Computed values

crystal & symmetry & method & result \\
\hline
ReNiBiO6 & Cc, monoclinic & PBEsol+U & e33,max 0.29 C/m²; hydrostatic piezoelectric strain constant 8.2 pC/N \\
RbNaPbF6 & P312 & DFT (r2SCAN) & e33,max 0.06 C/m²; maximum longitudinal piezoelectric strain coefficient 2.5 pC/N; maximum piezoelectric voltage constant g33 61.6 mV m/N; maximum shear piezoelectric coefficient 5.7 pC/N; hydrostatic piezoelectric strain constant 0.0 pC/N; maximum electromechanical coupling coefficient k_t² 0.2 % \\
Zn3H2Cl4 & Fdd2, orthorhombic & DFT (r2SCAN) & e33,max 0.03 C/m²; hydrostatic piezoelectric strain constant 0.4 pC/N; maximum electromechanical coupling coefficient k_t² 0.1 %; minimum principal converse piezoelectric coefficient d with the field along the polar axis -1.8 pC/N; k²_max (thickness-shear mode) 0.4 %; max. clamped-film piezoelectric constant e31,f 0.06 C/m² \\